KNaCoN (space group No. 47), double counting: following, kelvin: 600
functional: PBEsol+DMFT at 600 K, paramagnetic
DMFT-calculated electronic gap of the paramagnet: 0.0 eV
largest long-lived local moment of the paramagnet along a single axis from dynamical mean-field theory: 1.7 μB
largest single-axis instantaneous local moment from dynamical mean-field theory: 1.99 μB

Tm2TeO6 (space group No. 150)
functional: r2SCAN+rVV10
remark: 4f moments left out
magnetic moment: 0.00 Bohr magnetons per atom

Cs2AuSn (space group No. 121)
functional: r2SCAN meta-GGA
calculated band gap E_g: 0.84 eV

ilmenite sodium bismuthate (space group No. 148)
functional: DFT (PBE)
theoretical density: 6.15 g/cm^3
decomposition energy (negative if stable): -20 meV atom⁻¹
energy of cohesion: 3.75 eV per atom
experiment: density 6.5 g/cm³ (given as relative density)

NaMnO2 (sodium manganese dioxide) (space group No. 14)
functional: r2SCAN+U
magnetic moment: 0.00 Bohr magnetons per atom

Chevrel-phase HgMo6S8
functional: r2SCAN meta-GGA
mean atomic volume: 18.7 Å^3/atom

Hf5Sn2Te2Se10 (space group Pm)
functional: r2SCAN+rVV10
mean atomic volume: 27.5 Å^3/atom

HfPdSb (space group Pnma)
functional: DFT (PBE)
magnetic moment: 0.00 Bohr magnetons per atom